DFT results

Formula; Symmetry; Case; Method; Pr surface-atom displacement along the outward normal, referenced to the slab center [Å]; Au surface-atom displacement along the outward normal, referenced to the slab center [Å]
PrAuSb2; P4/nmm; (100) surface, ending in PrAuSb2 over PrAuSb2; r²SCAN+rVV10; -0.24; -0.29